Computed values

crystal	symmetry	system	method	remark	result	experimental value
rhombohedral Ge2PbSi	R3m	-	PET-MAD-S 1.6 (machine-learned potential)	-	arithmetic mean of the Voigt and Reuss shear moduli 28.08 GPa; modulus of elasticity (Hill average) 72.07 GPa; elastic constant C11 92.91 GPa; elastic constant C12 35.79 GPa; elastic constant C13 33.20 GPa; elastic constant C33 109.9 GPa	-
tetragonal Al4Ni3Pt	P4/mmm	-	DFT (PBEsol)	-	density of states within about 0.2 eV of the Fermi energy 0.412 states/eV per atom	-
monoclinic InS6Sb3	Cm	neutral S vacancy (V_S) (site 1 of 6), supercell size: 30 atoms, reference: pure elements	r2SCAN+D4	doubtful: it includes the strain energy of another functional's geometry	energy of formation 1.40 eV	-
orthorhombic GeNiPt	Pmmn	(100) surface, 5.6 Å slab	DFT (PBEsol)	-	surface energy per unit area 1.46 J/m²	-
cubic Co3Mn	Pm-3m	(111) surface, 7.9 Å slab	DFT (PBE)	doubtful: it includes the strain energy of another functional's geometry	surface energy per unit area 2.46 J/m²	-
wurtzite ZnO	P63mc	-	PW91	-	computed band gap Eg 0.82 eV	band gap 3.2 eV (300 K)
2H-I2Pb	P-3m1	2D sheet, 2 monolayers	PBE+D3(BJ)	-	cleavage energy 0.21 J/m²	-
monoclinic Hf4Se10Zr	C2/m	2D sheet, 2 monolayers	PBE+D3(BJ)	-	CBM depth below vacuum 5.09 eV	-